DFT results

| Formula | Case | Theory | Remark | Result |
|---|---|---|---|---|
| a-InGaZnO<sub>4</sub> at a low density of 5.53 g/cm³ | O atom (bonded to 2 In and 1 Ga; 3.09 Å from the defect) at an O vacancy (charge 0; the missing O was bonded to 1 In, 1 Ga and 2 Zn; nearest metals Ga at 1.6 Å, Zn at 1.8 Å, In at 2.2 Å, Zn at 2.6 Å and Ga at 3.5 Å) | HSE06 on r²SCAN geometries | such values missed their lab check; a learned potential made the glass | C_Q(¹⁷O) 3.58 MHz |
| amorphous In-Zn-O with In:Zn = 5:1 | O atom (bonded to 4 In at 2.05 to 2.21 Å), quenched structure 1, no defects | DFT-r2SCAN | such values missed their lab check; a learned potential made the glass | C_Q(¹⁷O) -1.45 MHz; EFG asymmetry parameter η 0.78 |
| amorphous 4:2:3 indium-gallium-zinc oxide | O atom (bonded to 1 In, 1 Ga and 1 Zn; 2.67 Å from the defect) at interstitial H (charge -1; as H on metal; nearest metals Zn at 1.7 Å, Zn at 1.8 Å, In at 2.4 Å, In at 3.2 Å and Ga at 3.2 Å) | LAK on r²SCAN geometries | such values missed their lab check; a learned potential made the glass; usually not the lowest form at this charge; includes a lasting rearrangement of the glass | C_Q(¹⁷O) 4.48 MHz |
| amorphous In-Ga-Zn oxide (In:Ga:Zn = 1:1:2) | O atom (bonded to 2 In and 2 Zn; 3.91 Å from the defect) at interstitial H (charge +1; as a hydroxyl; nearest metals Zn at 2.2 Å, Zn at 2.4 Å, Zn at 2.5 Å, Ga at 2.5 Å and In at 2.7 Å) | LAK on r²SCAN geometries | such values missed their lab check; a learned potential made the glass; the sign means little, as η is near 1 | C_Q(¹⁷O) 1.70 MHz |
| amorphous 2:1:1 indium-gallium-zinc oxide | O atom (bonded to 2 In and 1 Ga; 2.66 Å from the defect) at interstitial H (charge +1; as a hydroxyl; nearest metals In at 2.6 Å, In at 2.7 Å, In at 2.7 Å, Zn at 2.8 Å and Ga at 3.2 Å) | LAK on r²SCAN geometries | such values missed their lab check; a learned potential made the glass | C_Q(¹⁷O) 3.31 MHz |